DFT results

monoclinic BiKSSe in Cm, #8 / PBE0 / highest zone-centre vibration of the computed cell: 350.1 cm⁻¹
orthorhombic Fe9Si2Sn in Immm, #71 / r²SCAN (remark: doubtful) / highest zone-centre vibration of the computed cell: 322.1 cm⁻¹
orthorhombic ordered Na0.25Li1.75O in Imm2, #44 / MACE-MPA-0+D3(BJ) (machine-learned potential) / highest zone-centre vibration of the computed cell: 646.0 cm⁻¹
orthorhombic MgSc2Ti in Cmmm, #65 / PET-MAD-S 1.6 (machine-learned potential) / highest zone-centre vibration of the computed cell: 226.9 cm⁻¹
cubic ordered Sn0.125Si0.375Ge0.5 in P-43m, #215 / r²SCAN / highest zone-centre vibration of the computed cell: 392.3 cm⁻¹ / energy of mixing from SiGe and SnGe in the F-43m structure: 41.83 meV/atom
rhombohedral F6NiPt in R-3, #148 / HSE / highest zone-centre vibration of the computed cell: 641.2 cm⁻¹ / largest spin moment on one atom: 1.804 μB
tetragonal CdTe in P4_2/mnm, #136 / r²SCAN / highest zone-centre vibration of the computed cell: 154.4 cm⁻¹
orthorhombic ordered Ba0.5Sr0.5PtNi in Imm2, #44 / MACE-MPA-0 (machine-learned potential) / highest zone-centre vibration of the computed cell: 162.4 cm⁻¹ / energy of mixing from SrPtNi and BaPtNi in the Imma structure: 19.05 meV/atom
Cu2SiS2Te in Imm2 / GGA-PBEsol / highest zone-centre vibration of the computed cell: 514.7 cm⁻¹
tetragonal Nb2TaW3 in P4/mmm, #123 / PET-OMAD-S (machine-learned potential) / highest zone-centre vibration of the computed cell: 236.4 cm⁻¹
monoclinic ordered Sn0.5Ge0.5O in P2_1, #4 / r²SCAN / highest zone-centre vibration of the computed cell: 510.1 cm⁻¹ / energy of mixing from SnO and GeO in the P213 structure: -8.055 meV/atom
orthorhombic FeMnNi4 in Pmmm, #47 / MEAM (force field) (remark: doubtful: it relaxed to a cell whose proportions differ from the given one's by over 8%) / highest zone-centre vibration of the computed cell: 295.7 cm⁻¹
tetragonal KS2Tl in I4/mcm, #140 / r²SCAN / highest zone-centre vibration of the computed cell: 303.6 cm⁻¹
orthorhombic O2Si in Ama2, #40 / HSE / highest zone-centre vibration of the computed cell: 1228 cm⁻¹
orthorhombic As4La2Ni3Pd in C222, #21 / PET-OMat-S (machine-learned potential) / highest zone-centre vibration of the computed cell: 228.9 cm⁻¹
tetragonal Ba4Ca3Sb4Sc in I-42m, #121 / HSE / highest zone-centre vibration of the computed cell: 212.7 cm⁻¹
cubic Ba2O6SnZr in Fm-3m, #225 / PET-MAD-S 1.6 (machine-learned potential) / highest zone-centre vibration of the computed cell: 774.3 cm⁻¹
tetragonal FIn in P4/nmm, #129 / vdW-DF-cx / highest zone-centre vibration of the computed cell: 235.7 cm⁻¹
zinc blende PbTe / GGA-PBEsol / highest zone-centre vibration of the computed cell: 105.2 cm⁻¹
CrF4 in P21/c / rVV10 / highest zone-centre vibration of the computed cell: 724.8 cm⁻¹ / largest spin moment on one atom: 1.649 μB
Lu3BiSb2O6 in C2/m / GGA-PBEsol / highest zone-centre vibration of the computed cell: 562.0 cm⁻¹
monoclinic ordered Sn0.2Si0.4Ge0.4 in Cm, #8 / GGA-PBEsol / highest zone-centre vibration of the computed cell: 394.5 cm⁻¹ / energy of mixing from SnSi4 and SnGe4 in the C2/m structure: 12.01 meV/atom
cubic PRhS in P2_13, #198 / r²SCAN / highest zone-centre vibration of the computed cell: 468.9 cm⁻¹
trigonal F6LiNaTi in P312, #149 / r2SCAN+D3(BJ)-ATM / highest zone-centre vibration of the computed cell: 606.9 cm⁻¹ / energy of mixing from Li2TiF6 and Na2TiF6 in the P-31m structure: 15.47 meV/atom
rhombohedral CrPbRu2 in R-3m, #166, on the lattice of CrRu2Sn / SevenNet-l3i5 (machine-learned potential) / highest zone-centre vibration of the computed cell: 198.2 cm⁻¹
trigonal Ca3Nb2O9Sr in P-3m1, #164 / GGA-PBEsol / highest zone-centre vibration of the computed cell: 872.0 cm⁻¹
triclinic Au2CuIn3Ni3Pd3 in P-1, #2 / r²SCAN / highest zone-centre vibration of the computed cell: 216.2 cm⁻¹ / energy of mixing from PdNiAuIn and PdNiCuIn in the Pmmm structure: 8.444 meV/atom
orthorhombic Ag2NiS4Sn in Fmm2, #42 / PET-OMat-S (machine-learned potential) / highest zone-centre vibration of the computed cell: 288.5 cm⁻¹
GeTe2 in Pbcn / r²SCAN / highest zone-centre vibration of the computed cell: 161.0 cm⁻¹
tetragonal LaRu3Ta2 in P4/mmm, #123 / PET-OMat-S (machine-learned potential) / highest zone-centre vibration of the computed cell: 220.3 cm⁻¹
orthorhombic ordered LuScS2Br0.5Cl1.5 in Fmm2, #42 / PET-OMAD-S+D3(BJ) (machine-learned potential) / highest zone-centre vibration of the computed cell: 331.0 cm⁻¹ / energy of mixing from LuScS2Br2 and LuScS2Cl2 in the Pmm2 structure: 1.504 meV/atom
monoclinic La2Pt2Zn in C2/m, #12 / PET-OMat-S (machine-learned potential) / highest zone-centre vibration of the computed cell: 161.1 cm⁻¹